## diffusion of the pair of substitutional Ti and a vacancy on Al sites along the Σ5 (310)[001] symmetric tilt grain boundary in CsCl-type IrAl
r2SCAN results
remark: not checked against measurements
ΔE$_{seg}$ (reference: same defect in bulk IrAl, negative = segregation favored): -0.34 eV